Computed values

one strontium atom on an unsupported, defect-free monolayer of InSe | HSE06+rVV10 on r2SCAN+rVV10 geometries (remark: not checked against measurements; may not be converged; a trap on the path costs more to leave) | barrier to pass through the sheet from where it lands: 0.74 eV